r2SCAN+rVV10 run on C8H9NO2 (P21/c) finished: hole eff. mass (b direction) = 1.5 m₀, effective mass of holes in a direction inclined at 21° to [10−1] = 16 m₀
r2SCAN+rVV10 run on BiCa2OSbSr2 (I4mm) finished: mh (∥ ab) = 0.25 m₀, effective mass of holes in the c direction = 2.7 m₀
r2SCAN+rVV10 run on C34H31NO2 (P1) finished: effective mass of holes in a direction inclined at 9° to [011] = 7.0 m₀, effective mass of holes in a direction inclined at 6° to [01−1] = 11 m₀, hole eff. mass (4° from bc-plane normal) = 24 m₀
r2SCAN+rVV10 run on Br4Nb (C2/m) finished: hole eff. mass (b direction) = 7.2 m₀, hole effective mass along the a axis = 30 m₀
r2SCAN+rVV10 run on C20H28N4NiO14 (P-1) finished: [110] hole mass = 1.3 m₀
r2SCAN+rVV10 run on BiHgI (C2/m) finished: hole effective mass at 7° from the c* axis = 0.62 m₀, hole eff. mass (b direction) = 0.63 m₀, valence-band hole effective mass at an angle of 7° to a = 0.98 m₀
DFT-r2SCAN run on FrIO6Pd (P312) finished: mh (∥ ab) = 4.7 m₀
r2SCAN+U run on O14P4SnV2 (P1) finished: effective mass of holes in a direction inclined at 2° to [1−1−1] = 3.8 m₀, valence-band hole effective mass at an angle of 19° to a = 11 m₀, effective mass of holes in a direction inclined at 4° to [1−11] = 30 m₀